First-principles data

At the r2SCAN+rVV10 level, triclinic Nb5Ba6S17 (#1) shows an elastic stiffness C45 of 0.4 GPa, an elastic stiffness C46 of 4.9 GPa and an elastic stiffness C56 of 5.3 GPa.